Crystal & Symmetry & System & Theory & Remark & Result \\
\hline
cadmium manganese sulfide CdMnS₂ & Cm, #8 & +1.6% strain applied along the [100] axis & GGA-PBEsol & - & magnetization M 1.25 μB/atom \\
tantalum vanadium silicide Ta₂VSi₆ & C222, #21 & - & MACE-MPA-0 (machine-learned potential) & without LO-TO splitting & maximum zone-center phonon frequency (no LO-TO splitting) 409 1/cm \\
cobalt zirconium nickel silicide CoZr₃Ni₂Si₃ & P3m1, #156 & - & GGA-PBE & - & volume 16.8 A^3/atom \\
ZnCdSeTe & P3m1, #156 & biaxially strained by +0.5% in the (0001) plane & Stillinger-Weber (force field) & - & lowest zone-center optical phonon frequency (negative if imaginary) 68.97 1/cm \\